{"formula": "triclinic BeInAlTeSe₃", "sg": "P1", "case": "under 6 GPa", "xc": "DFT-r2SCAN", "static k value": 9.5}
{"formula": "orthorhombic AgZrTa", "sg": "Cmme", "xc": "DFT-PBEsol", "bulk modulus [GPa]": 131}
{"formula": "hexagonal RhAl₆Ge₂", "sg": "P6̄2m", "xc": "PET-OMAD-S (machine-learned potential)", "mean atomic volume [Å³/atom]": 16.4}
{"formula": "tetragonal InAl₃Sb₄", "sg": "I4̄2m", "xc": "DFT-PBEsol", "remark": "doubtful", "one-third of the trace of the high-frequency dielectric tensor": 13.04, "zero-frequency electronic refractive index (directional average)": 3.612}
{"formula": "Sc6BiSbPS3", "sg": "C2", "xc": "DFT-PBEsol", "isotropic aggregate VP [km s⁻¹]": 5.535, "polycrystalline shear wave velocity [km s⁻¹]": 3.182, "Debye temperature from elastic constants [K]": 388.6}
{"formula": "orthorhombic Ag₂Au₂TeSe", "sg": "Cmm2", "xc": "optB88-vdW", "formation enthalpy [eV per atom]": 0.08}
{"formula": "LiTaF6", "sg": "C2/m", "case": "on the lattice of LiVF6", "xc": "DD-PBE0+SOC", "calculated lowest direct band-gap energy E_dir [eV]": 11.76}
{"formula": "ZrPtNiCu", "sg": "Pmmm", "xc": "DFT-r2SCAN", "volumetric mass density [g cm⁻³]": 11.61, "average nearest-neighbour interatomic distance [Å]": 2.686, "a-axis length [Å]": 3.795, "lattice parameter b [Å]": 3.803, "unit cell dimension c [Å]": 4.048, "mean bond length between the Zr site and its 12 nearest neighbours [Å]": 2.746}
{"formula": "FePt2", "sg": "Immm", "xc": "PBEsol+SOC", "net magnetic moment μ [Bohr magnetons per atom]": 1.15}
{"formula": "Ti2MoNi", "sg": "P4/mmm", "xc": "rev-vdW-DF2", "mean atomic volume [Å³/atom]": 14.5}
{"formula": "rhombohedral ScAs₃Te₆", "sg": "R3m", "xc": "DFT (LDA)", "remark": "without LO-TO splitting", "highest phonon wavenumber at q = 0 (without LO–TO splitting) [cm-1]": 256}
{"formula": "orthorhombic Mg₃STe₂", "sg": "Imm2", "xc": "DFT-PBEsol", "mean atomic volume [Å³/atom]": 29.3}
{"formula": "orthorhombic B₅PAs₂Sb₂", "sg": "Imm2", "xc": "DFT-PBEsol", "hole effective mass mh* harmonically averaged over directions [m₀]": 0.235, "polycrystalline shear modulus in the Voigt-Reuss-Hill approximation [GPa]": 113.1, "Young's modulus (Voigt–Reuss–Hill average) [GPa]": 262.6, "VRH Poisson's ratio": 0.161, "empirically estimated Vickers hardness [GPa]": 17.07}
{"formula": "tetragonal SrCu₂SiS₄", "sg": "I4̄2m", "xc": "HISS", "lowest q = 0 optical phonon frequency ν_opt (minus sign if imaginary) [cm-1]": 58.92}
{"formula": "trigonal BaIrSiO₆", "sg": "P312", "xc": "r2SCAN+rVV10", "net magnetic moment μ [Bohr magnetons per atom]": 0.32}
{"formula": "tetragonal SnSi₄C₅", "sg": "I4̄", "xc": "v2-sregTM", "hole effective mass mh* harmonically averaged over directions [m₀]": 0.482}